DFT results

| Compound | Method | Remark | Electron barrier [eV] | Hole barrier [eV] |
|---|---|---|---|---|
| orthorhombic titanium digermanide (111) deposited on monoclinic BaO2H2 (10-1) | r2SCAN+rVV10 with HSE06 band edges | this method failed a lab check: a barrier's change between two metals on one substrate | 2.66 | 3.82 |